Simulation summary

crystal	space group	method	remark	formation enthalpy [eV atom⁻¹]
NiAuSn2	Pmmn	SCAN+rVV10	doubtful: it includes the strain energy of another functional's geometry	-0.2